| Formula | Space group | Method | Excess of the least direct gap over the band gap by HSE06 with spin-orbit coupling [eV] | Narrowing of HSE06's band gap by spin-orbit coupling [eV] |
|---|---|---|---|---|
| HgB$_{4}$As$_{4}$S | I$\bar{4}$ | HSE06 with spin-orbit coupling | 0.45 | 0.12 |
| lead hexathiohypodiphosphate (Pb$_{2}$P$_{2}$S$_{6}$) | P2$_{1}$/c | HSE06 with spin-orbit coupling | 0.17 | 0.33 |
| CuAgLu$_{2}$S$_{4}$ | P3m1 | HSE06 with spin-orbit coupling | 0.39 | 0.02 |
| Al$_{4}$Cs$_{2}$SiP$_{6}$ | P$\bar{4}$m2 | HSE06 with spin-orbit coupling | 0.00 | 0.00 |
| BeCu$_{2}$GeS$_{4}$ | I$\bar{4}$2m | HSE06 with spin-orbit coupling | 0.10 | 0.01 |
| Cu$_{2}$Lu$_{3}$LiS$_{6}$ | P31m | HSE06 with spin-orbit coupling | 0.58 | 0.02 |
| cesium tellurium iodide (Cs$_{2}$TeI$_{6}$) | Fm$\bar{3}$m | HSE06 with spin-orbit coupling | 0.19 | 0.18 |
| copper aluminum ditelluride (CuAlTe$_{2}$) | I$\bar{4}$2d | HSE06 with spin-orbit coupling | 0.00 | 0.22 |
| vacancy-ordered double perovskite rubidium hexaiodoplatinate | - | HSE06 with spin-orbit coupling | 0.16 | 0.11 |
| GaB$_{3}$As$_{4}$ | I$\bar{4}$2m | HSE06 with spin-orbit coupling | 0.15 | 0.09 |
| HfIn$_{2}$Br$_{6}$ | Fm$\bar{3}$m | HSE06 with spin-orbit coupling | 0.13 | 0.08 |
| orthorhombic BaSi2 | Pnma | HSE06 with spin-orbit coupling | 0.12 | 0.00 |
| palladium disulfide (PdS$_{2}$) | Pbca | HSE06 with spin-orbit coupling | 0.58 | 0.00 |
| Pb$_{3}$Se$_{2}$S | Cmcm | HSE06 with spin-orbit coupling | 0.00 | 0.40 |
| BiLiS$_{2}$ | I4$_{1}$/amd | HSE06 with spin-orbit coupling | 0.00 | 0.98 |
| chalcopyrite copper gallium telluride | I$\bar{4}$2d | HSE06 with spin-orbit coupling | 0.00 | 0.25 |